Simulation summary

Compound; Space group; measured; Functional; Result
CaSiO3; I41/a; CaSiO3 (phase not stated): density = 2.91 g/cm³ (293 K); HSE06; "theoretical Eg (direct) 6.41 eV; density 3.50 g cm⁻³; energy relative to competing phases 111 meV atom⁻¹"
chalcopyrite AgInSe2; I-42d; band gap = 1.24 eV (chalcopyrite); HSE06; theoretical Eg (direct) 0.92 eV
Ca2CdN2; I4/mmm; -; HSE06; theoretical Eg (direct) 1.72 eV
Rb2TeO3; P-3; -; HSE06; theoretical Eg (direct) 4.95 eV